HISS predicts that nitrogen incorporated in place of oxygen in an amorphous Ga-Zn-O network (Ga-to-Zn ratio of 1 to 1) (at an O site with original Ga–O bond lengths of 1.88, 1.88 and 1.97 Å) (remark: a learned potential made the glass; not checked against measurements, and a related check on crystals missed; one site in one model) has an Ec − ε(-/+) of 1.96 eV and an ε(-/+) − Ev of 2.14 eV.
PBEsol predicts that perovskite-type BaZrO3 ((001) epilayer with -3% biaxial strain, sp. gr. I4/mcm) (remark: not checked against measurements) has a lowest non-acoustic phonon frequency at the gamma point (20-atom cell, LO-TO splitting omitted) of 84 cm^-1 and a highest long-wavelength optical phonon frequency (20-atom cell, no longitudinal-transverse splitting) of 818 cm^-1.
rev-vdW-DF2 predicts that adsorbed CF4 on Ir(111) has an adsorption-induced change in zero-point energy of 0.02 eV, a net adsorbate charge (Bader partitioning of the electron density) of -0.04 e, a work function shift on adsorption at 1 adsorbate per 1.03 nm² of -0.07 eV and an ω_max of the adsorbate (harmonic) of 1189 cm^-1.
r²SCAN-D4/SMD//B3LYP-D4 gives the reaction of HCl with Ti(OH)2F–OTi(OH)3 (model compound for TiO2) that cleaves the Ti–O linkage in aqueous solution (1 M pre-complexed etchant, +3 explicit H2O, new metal-ligand bond forms first) (remark: this method missed its lab check; the change with temperature is unreliable; the metal has fewer neighbors than in many solids, so may react far more easily than its film; the metal may hold too few waters; ωB97M-V's barriers on metals are below measured ones; forms with a further bridge, which can be much lower, were left out) a log10 of the pseudo-first-order Eyring rate constant per bond in s⁻¹ at 80 °C and 1 mol/L preassociated etchant of 7.6.
r²SCAN+rVV10 on r²SCAN geometries gives mode I cleavage on (112) in tetragonal molybdenum disilicide (space group I4/mmm, tetragonal) (C11b phase, cleavage between adjacent Si layers, interlayer spacing 0.67 Å) (remark: not checked against measurements) a relaxed cleavage energy (sum over both faces, 1×1 cell) of 5.66 J/m², an unrelaxed work of separation (both surfaces combined) of 6.22 J/m² and a peak cohesive stress in unrelaxed cleavage, approximated by the stress at r2SCAN's peak-stress opening of 43.7 GPa.
r²SCAN+rVV10 gives the reaction O-H* + O-Zr(NMe2)3* → (O)2Zr(NMe2)2* + HNMe2 (later ligand exchange; following O-H* + Zr(NMe2)4 → O-Zr(NMe2)3* + HNMe2; the grafted Zr is bonded to two O of the surface) on hydroxylated m-ZrO2(-111) with 4.5 bridging OH groups per nm² (A = 1.33 nm² per surface cell) (remark: not checked against measurements) a reaction energy to the separated products at the best site found of 0.93 eV and a reaction energy to the adsorbed products, before desorption of 0.62 eV.
PBE0-D3(BJ)//ωB97X-D3(BJ) predicts that the unimolecular decomposition of BF(OH2)(g) to B(OH2)(g) and F(g) (remark: not checked against measurements; the neutral has a lower form) has a bond cleavage energy at 0 K of 7.38 eV.
r²SCAN+rVV10 gives one Cl2 molecule in amorphous SiOCN with 11% H (modelled as Si40O40N18C10H14) (at one cell's bottleneck, in a ring of 11 Si, 1 C, 3 N and 7 O atoms, centred 2.12 Å from the nearest atom of the undisturbed glass, closest contact Cl to H 2.46 Å, at the transition state) (remark: the glass is a bond-switching model; for the intact gas, which may also react with the glass) a harmonic wavenumber ν̃ of the highest-frequency guest mode in a rigid glass matrix of 540 cm^-1, a guest harm. vib. freq. (2nd highest, glass fixed) of 180 cm^-1, a 3rd highest harmonic frequency of the guest (host atoms fixed) of 150 cm^-1, a harmonic vibrational frequency of the guest's 4th highest mode with the glass atoms frozen of 150 cm^-1 and a harmonic vibrational frequency of the guest's 5th highest mode with the glass atoms frozen of 110 cm^-1.
transition-state theory on rev-vdW-DF2//r²SCAN+rVV10 predicts that the reaction N-H* + HfCp(NMe2)3 → N-Hf(C5H5)(NMe2)2* + HNMe2 (HfCp(NMe2)3 = (cyclopentadienyl)tris(dimethylamido)hafnium) at a full inhibitor layer of methanesulfonic acid (bound by MeSO3H + NH2* → CH3SO3* + NH3; 3.4 per nm²) on amorphous Si3N4 with surface densities of 4.3 NH2 and 4.3 NH per nm² (10 Pa gas pressure, 1.16 nm² cell) (remark: not checked against measurements; a spectator ligand has slipped on or left its metal; from a constrained structure, not a true saddle; its edge-sharing tetrahedra may be unusually reactive; one patch of a glass that a learned potential made; the slab has a lower form; with estimated vibrations) has a kB T² d ln k/dT for the reaction from the adsorbed state at 250 °C of 2.62 eV, a log10 k_fwd (k_fwd in s⁻¹, adsorbed reactant) at 250 °C of -14.2 and a log10 of the reaction probability at 250 °C of -29.1.
r²SCAN+rVV10 gives polar orthorhombic (Pca21) ZrO2 with Sc on 6.25% of the cation sites and compensating vacancies on 1.56% of the O sites ((001) film at -1% biaxial strain, one quasi-random Zr30Sc2O63 cell, uniform polarization reversal through the tetragonal structure) (remark: this method missed its lab check; real films switch at far lower fields) an intrinsic Ec from the steepest slope of the path (forward) of 8.4 MV/cm and an intrinsic switching field from the maximum slope of the energy path, backward of 7.9 MV/cm.
rev-vdW-DF2 gives the Si2Cl6 adsorbate on (021)-oriented C49 TiSi2 terminated by its Si plane (lattice constants a < c < b) an adsorption-induced change in zero-point energy of 0.02 eV, a net adsorbate charge (Bader partitioning of the electron density) of -0.08 e, a work function shift on adsorption at 1 adsorbate per 1.36 nm² of -0.05 eV and an ω_max of the adsorbate (harmonic) of 583 cm^-1.
HSE06-D3(BJ)//r²SCAN+rVV10 predicts that the reaction Al* + 3 F* + 2 Ga(NMe2)3(g) → Al vacancy + AlF(NMe2)2(g) + 2 GaF(NMe2)2(g) at a top Al atom (originally bonded to 5 F) on amorphous AlF3 (1.39 nm² cell) (remark: r2SCAN+rVV10 missed its lab check on which materials etch; one site of one small amorphous model) has a ΔE_overall per atom removed of 4.45 eV.